First-principles data

When Na<sub>2</sub>CaCeTe<sub>4</sub> [P2/m, monoclinic] is calculated with r2SCAN+rVV10, the shortest Ce–Te bond length is 3.05 Å, the shortest Ca–Te bond length is 3.15 Å and the shortest Na–Te bond length is 3.17 Å.
When RbNbOBr<sub>2</sub>Cl<sub>2</sub> [C2, monoclinic] is calculated with r2SCAN+rVV10, the electron DOS effective mass is 3.4 m_e, the electron effective density of states (Nc) at 300 K is 1.6e+20 per cm³, the energy difference between the first and second conduction bands is 0.63 eV, the hole effective mass m<sub>p</sub>* is 1.9 m_e, the hole density-of-states effective mass is 3.7 m_e and the effective density of states at the valence band edge at 300 K is 1.8e+20 per cm³.
We ran r2SCAN+U+rVV10 on Pb<sub>2</sub>CuCl<sub>6</sub> [P2<sub>1</sub>/c, monoclinic] and found that its average volume of lead atoms by Bader partitioning is 22.5 Å3, its average volume of copper atoms by Bader partitioning is 10.6 Å3 and its average volume of chlorine atoms by Bader partitioning is 27.5 Å3.
We ran DFT-r2SCAN on Zn<sub>2</sub>In<sub>2</sub>Ga<sub>15</sub> [R-3m, rhombohedral] and found that its volume per atom is 20 Å³/atom.
When SnTeSe [C2/m, monoclinic] is calculated with DFT-HSE06, the theoretical bandgap is 0.3 eV.
We ran DFT-r2SCAN on K<sub>4</sub>Ni(N<sub>3</sub>)<sub>6</sub>·2H<sub>2</sub>O [P-1, triclinic] and found that its avg. Bader charge (K) is 0.88 e, its avg. Bader charge (Ni) is 1.23 e, its avg. Bader charge (O) is -1.24 e, its avg. Bader charge (N) is -0.26 e and its avg. Bader charge (H) is 0.61 e.
When Sc2C [Fd-3m] is calculated with DFT-r2SCAN, the volume per atom is 18 Å³/atom.
We ran r2SCAN+U on Ti<sub>2</sub>O<sub>2</sub>(PO<sub>4</sub>) [C2/m, monoclinic] and found that its electron DOS effective mass is 2.7 m_e, its electron effective density of states (Nc) at 300 K is 1.1e+20 per cm³, its CB1–CB2 separation within the CBM spin channel is 0.27 eV, its hole effective mass m<sub>p</sub>* is 6.5 m_e, its hole density-of-states effective mass is 8.3 m_e and its effective density of states at the valence band edge at 300 K is 6e+20 per cm³.